Calculated properties

compound & symmetry & theory & result \\
\hline
Ba3NiZn3 & C2/m & r²SCAN & elastic stiffness C11 25.1 GPa; elastic stiffness C12 16.8 GPa; elastic stiffness C13 17.7 GPa; elastic stiffness C22 36.4 GPa; elastic stiffness C23 21.7 GPa; elastic stiffness C33 41.2 GPa \\
Cs3PSe4 & Pnma & r2SCAN+rVV10 & elastic stiffness C44 5.1 GPa; elastic stiffness C55 6.6 GPa; elastic stiffness C66 5.3 GPa \\
HfZr5In3 & P6_3/mcm, no. 193 & r²SCAN & elastic stiffness C11 180 GPa; elastic stiffness C12 97.7 GPa; elastic stiffness C13 47.1 GPa; elastic stiffness C33 210 GPa; elastic stiffness C44 49.9 GPa \\
LaPt2Al2 & I4/mmm, no. 139 & r²SCAN & elastic stiffness C11 148 GPa; elastic stiffness C12 112 GPa; elastic stiffness C13 108 GPa; elastic stiffness C33 156 GPa; elastic stiffness C44 40.1 GPa; elastic stiffness C66 10.8 GPa \\
Sm3InS6 & Pnnm & r²SCAN & elastic stiffness C44 42.5 GPa; elastic stiffness C55 40.6 GPa; elastic stiffness C66 37.5 GPa \\
KLiMnO2 & C2/m, no. 12 & r2SCAN+U & elastic stiffness C46 -0.6 GPa \\
Zr4Zn2C & Fd-3m, no. 227 & r²SCAN & elastic stiffness C11 222 GPa; elastic stiffness C12 84.2 GPa; elastic stiffness C44 52.0 GPa \\
HfZr2Ir2PdAl3 & Amm2, no. 38 & r²SCAN & elastic stiffness C11 181 GPa; elastic stiffness C12 155 GPa; elastic stiffness C13 154 GPa; elastic stiffness C22 257 GPa; elastic stiffness C23 106 GPa; elastic stiffness C33 258 GPa \\